Calculated properties

formula; space group; method; result
Ba3Mg7Ge4; C2/m; r²SCAN; avg. Im ε_inter for λ from 800 to 2500 nm 22
Pd4PtBi2; No. 12; r²SCAN; "unscreened plasma frequency 3.55 eV; √⟨v_F²⟩ 4.77 ×10⁵ m/s; interconnect figure of merit ρλ 20.2 ×10⁻¹⁶ Ω m²; minimum plasma energy ħω_p 2.86 eV; highest plasma frequency ωp in any direction 4.27 eV; ρλ along the most favorable axis 14.9 ×10⁻¹⁶ Ω m²"
C12H15FN2O4; C2; HSE; calculated bandgap 4.42 eV
Sc3Cu7Zn2; R-3m; r²SCAN; electronic density of states at the Fermi level N(EF) 0.62 per eV per atom
MnRhSe2; Pmm2; r²SCAN+rVV10; "unscreened plasma frequency 2.57 eV; √⟨v_F²⟩ 2.62 ×10⁵ m/s; interconnect figure of merit ρλ 20.8 ×10⁻¹⁶ Ω m²; minimum plasma energy ħω_p 1.74 eV; highest plasma frequency ωp in any direction 3.67 eV; ρλ along the most favorable axis 10.8 ×10⁻¹⁶ Ω m²"
HgGe2I4; No. 166; r²SCAN+rVV10; "average net Bader charge per Hg atom -0.01 e; average net Bader charge per Ge atom 0.74 e; average net Bader charge per I atom -0.37 e"
Mg2HgZnS4; No. 121; r²SCAN; "number of electrons in occupied 5d states per Hg atom 10; occupied Hg 5d band center relative to the valence band maximum -5.83 eV; number of electrons in occupied 3d states per Zn atom 10; occupied Zn 3d band center relative to the valence band maximum -5.68 eV; number of electrons in occupied 3p states per S atom 5.3; occupied S 3p band center relative to the valence band maximum -1.89 eV"
Ba2AgIn; No. 123; r²SCAN; mean atomic volume 36.4 Å^3/atom
Mg3Hg2Se5; No. 119; GW (G₀W₀@r²SCAN); calculated bandgap 1.71 eV
CaAu2Al5; No. 71; r²SCAN; "number of electrons in occupied 5d states per Au atom 9.6; EF-referenced center of mass of the occupied Au 5d partial DOS -6.25 eV; number of electrons in occupied 3p states per Al atom 2.4; EF-referenced center of mass of the occupied Al 3p partial DOS -3.92 eV"
K2Ac2NpS6; No. 12; HSE; calculated smallest direct band-gap energy Eg,dir 2.80 eV
Sc3Al2Ge4; No. 12; r²SCAN; "unscreened plasma energy of the conduction electrons 2.78 eV; lowest unscreened intraband plasma energy over electric-field directions 2.32 eV; ħω of the lowest plasmon 16.03 eV; solar absorptance at zero transmittance 46 %; VLT (10 nm film) 19 %; width of the photon-energy range with hyperbolic dispersion 0.00 eV"
V3Mn2; No. 123; r²SCAN; "saturation magnetic polarisation Js 0.029 T; P(EF) 8 %"
CrFe4Co; No. 123; r²SCAN; "unscreened plasma energy of the conduction electrons 4.13 eV; lowest unscreened intraband plasma energy over electric-field directions 3.55 eV; ħω of the lowest plasmon 7.02 eV; solar absorptance at zero transmittance 40 %; VLT (10 nm film) 18 %; width of the photon-energy range with hyperbolic dispersion 0.00 eV"
Ru2HfSi; No. 225; r²SCAN; "11 component of the elastic stiffness tensor in Voigt notation 448 GPa; 12 component of the elastic stiffness tensor in Voigt notation 146 GPa; 44 component of the elastic stiffness tensor in Voigt notation 106 GPa"
TlLuMnSe3; Cmcm; r²SCAN+rVV10; "average net Bader charge per Tl atom 0.62 e; average net Bader charge per Lu atom 1.89 e; average net Bader charge per Mn atom 1.01 e; average net Bader charge per Se atom -1.17 e"
TmFe2Si2; I4/mmm; r²SCAN; "average net Bader charge per Tm atom 1.61 e; average net Bader charge per Fe atom 0.04 e; average net Bader charge per Si atom -0.84 e"
Ba3Au3In; No. 12; r²SCAN; "number of electrons in occupied 5p states per Ba atom 6.0; EF-referenced center of mass of the occupied Ba 5p partial DOS -14.26 eV; number of electrons in occupied 5d states per Au atom 9.8; EF-referenced center of mass of the occupied Au 5d partial DOS -4.57 eV; number of electrons in occupied 5s states per In atom 1.6; EF-referenced center of mass of the occupied In 5s partial DOS -5.16 eV"
LiCaRuF6; No. 163; r²SCAN shifted to the HSE06 gap; "refractive index n (λ → ∞) 1.54; electronic part of the relative permittivity (εel) 2.36; index of refraction at 589 nm 1.55; static electronic birefringence 0.023; birefringence at a wavelength of 589 nm 0.024; Abbe number (νd) 56"
EuSn2P2; No. 166; r²SCAN+rVV10; "imaginary part of the dielectric constant due to interband transitions at 0.5 eV 11; imaginary part of the dielectric constant due to interband transitions at 0.75 eV 16; imaginary part of the dielectric constant due to interband transitions at 1 eV 13; imaginary part of the dielectric constant due to interband transitions at 1.25 eV 15; imaginary part of the dielectric constant due to interband transitions at 1.5 eV 17; imaginary part of the dielectric constant due to interband transitions at 2 eV 14"
Co5IrPt6; No. 71; r²SCAN; "density of states at the Fermi level with spin-orbit coupling 0.60 per eV per atom; E_coh with spin-orbit coupling 5.13 eV atom⁻¹"
Ni2ZrGa; No. 194; r²SCAN; "mean Ni Bader volume 14.7 Å3; mean Zr Bader volume 13.5 Å3; mean Ga Bader volume 14.7 Å3"
Pd7SnBi2As2; No. 139; r²SCAN; "number of electrons in occupied 4p states per As atom 3.4; EF-referenced center of mass of the occupied As 4p partial DOS -3.76 eV"
CdInBr3; No. 62; r²SCAN+rVV10; "electron m* (∥ a) 0.51 m₀; electron effective mass me* along the b direction 0.53 m₀; effective mass of electrons along the crystallographic c axis 19 m₀"